Calculated properties

the gas-phase ligand exchange Ni(acac)2 + SiH(CH3)3 → NiH(acac) + Si(CH3)3(OC(CH3)(CHC(CH3)(O))), acac: acetylacetonate / ωB97X-D3(BJ) (remark: a ground state's spin is unsure) / Ni–O interatomic distance for the bond that reacts in the first reactant: 1.93 Å / Mayer bond order of the first reactant's reacting nickel–oxygen bond: 1.03 / q_Hirshfeld(Ni) in the first reactant: 0.42 e